According to DFT-r2SCAN, manganese on the hafnium site in monoclinic HfO2 (spin state with total moment 3 μB for defect charge 0 and 4 μB for defect charge -1) (remark: from an extrapolated curve; such barriers missed their lab check, and real ones can be far lower) has a classical electron trapping barrier from configuration-coordinate potential energy curves, defect charge 0 before capture of 0.60 eV.